* otherwise hydrogen-covered silicon (110) face, band of the Si-H stretch of SiH bonded to three Si (2 modes per cell) at the reacting site after the step SiH3CH3(g) → SiH2CH3* + H* (at two bonded surface atoms (bare Si and bare Si)), supercell cross-section 1.3 nm²: rev-vdW-DF2 (remark: not checked against measurements; the product may have lower forms) infrared intensity (per cell, field normal to the surface) 16 km/mol